DFT results

1. wurtzite ZnO, N_i defect, charge 0, spin 1/2, about Cs symmetry, nucleus: Zn with 1 N at 1.94 Å and 3 O at 1.97 to 1.99 Å, 1.94 Å from the atom with the most spin: HSE06 quadrupole coupling eQVzz/h of ⁶⁷Zn -13.0 MHz, field-gradient asymmetry η 0.31, net spin on the atom (in its Voronoi cell) 0.010 electrons, net s spin on the atom (in its PAW sphere) -0.006 electrons, net p spin on the atom (in its PAW sphere) -0.005 electrons, net d spin on the atom (in its PAW sphere) 0.015 electrons
2. w-AlN, Zn_Al–Zr_Al, charge -1, spin 1/2, about Cs symmetry, nucleus: Zn with 4 N at 1.99 to 2.06 Å, part of the defect, 2.87 Å from the atom with the most spin: DD-PBE0 on HSE06 geometries (remark: the sign means little, as η is near 1) quadrupole coupling eQVzz/h of ⁶⁷Zn -13.8 MHz
3. bixbyite In2O3 (Ia-3, no. 206), F_O–Zn_In, charge +1, spin 1/2, on the In site with 6 O at a mean 2.19 Å, about C1 symmetry, nucleus: Zn with 5 O at 2.04 to 2.12 Å, part of the defect, 2.06 Å from the atom with the most spin: HSE06 quadrupole coupling eQVzz/h of ⁶⁷Zn 16.7 MHz, field-gradient asymmetry η 0.28, net spin on the atom (in its Voronoi cell) 0.014 electrons, net s spin on the atom (in its PAW sphere) -0.014 electrons, net p spin on the atom (in its PAW sphere) -0.009 electrons, net d spin on the atom (in its PAW sphere) 0.040 electrons